We ran r2SCAN+D3(BJ) on trigonal KInSe2 (space group P-3m1) (lattice fixed to that of KScSe2) and found that its lowest zone-center optical phonon frequency (negative if imaginary) is 98.15 cm-1, its mean high-frequency relative permittivity is 5.951 and its orientationally averaged refractive index in the long-wavelength limit is 2.439.

We ran optB88-vdW on monoclinic SnSeS4 (space group P2/m) and found that its bulk modulus is 37 GPa.